Simulation summary

Formula; Symmetry; Case; Theory; Remark; Result
PdCd; P4/mmm; neutral Cd-on-Pd antisite, 32-atom cell, Pd-rich; DFT-PBEsol; -; defect formation energy 1.93 eV
(001)-oriented tetragonal ZrTi2V2N5 surface; I4/mmm; t_film = 10.6 Å; TM; -; E_vac − EF 3.02 eV
Y3Ag3Ga8; C2/m; Ti substituting for Y (17-fold site), 1 in 6; DFT-r2SCAN; doubtful; substitution energy E_sub 2.06 eV
(010)-oriented orthorhombic SrInSn4 surface; Immm; t_film = 7.0 Å; DFT-r2SCAN; doubtful; E_vac − EF 3.97 eV
NbV2Ga2; -; (001) thin film, ~10 Å slab cut parallel to {110} of the tetragonal parent structure, with W occupying the outermost V sites; DFT-HSE06; -; theoretical energy gap 0.00 eV
rhombohedral In3Ga3AlP7; R3m; substitutional Cd on the In site (site 3 of 3), 1/9 substitution; DFT-r2SCAN; -; substitution energy E_sub 1.13 eV
rhombohedral KN3; R-3m; -; DFT-PBEsol; -; effective mass of electrons 1.09 m₀
monoclinic RuRh2Pt6; C2/m; -; PBEsol+DMFT; -; "largest local d moment surviving at long times in the paramagnet 0.374 Bohr magnetons; instantaneous d-shell moment (maximum over sites) 1.642 Bohr magnetons; quasiparticle mass enhancement factor m*/mb 1.147"
tetragonal LaTaGe; P4/nmm; -; DFT-r2SCAN; -; electronic DOS in a window of about ±0.2 eV centered on the Fermi energy 0.702 states/eV per atom
tetragonal WRu3CoSi5; P4mm; -; r²SCAN+rVV10; -; theoretical energy gap 0.00 eV
hexagonal V4ZnC2S; P-6m2; neutral missing Zn atom, cell size N_atoms = 32; DFT-r2SCAN; -; electronic DOS in a window of about ±0.4 eV centered on the Fermi energy 0.641 states/eV per atom
cubic Zr6NiCl15; Im-3m; substitutional S on the Cl site (site 1 of 2), 1/30 substitution; BEEF-vdW; -; substitution energy E_sub 0.82 eV